Task: estimate the r2SCAN+rVV10 result for a short-circuited CoSi$_{2}$(111)/HfO$_{2}$(111)/CoSi$_{2}$(111) capacitor with a ferroelectric Pca2_1 film and Si-terminated electrodes (6 cation planes thick, fluorite-type CoSi2 strained to fit the film, abrupt single-domain model, polarization counted from cubic fluorite, at the interface that the polarization points toward) (remark: not checked against measurements; the electrode is strained by up to 5.3%).
Answer: 2D density of O(film)···Si(electrode) close contacts 2.2 per nm², shortest O(film)–Si(electrode) distance 1.71 Å, mean interfacial bond length between film O and electrode Si 1.71 Å, 2D density of Hf(film)···Si(electrode) close contacts 17.8 per nm², shortest Hf(film)–Si(electrode) distance 3.05 Å and mean interfacial bond length between film Hf and electrode Si 3.27 Å